DFT results

| Crystal | System | Functional | Remark | Energy relative to 0.75 perovskite CaTiO3 + 0.25 perovskite CaHfO3 [meV per formula unit] |
|---|---|---|---|---|
| a (111) superlattice of perovskite CaTiO3 and CaHfO3 | 3 and 1 cation planes in turn, stress-free | r2SCAN+rVV10 | not checked against measurements | 48.3 |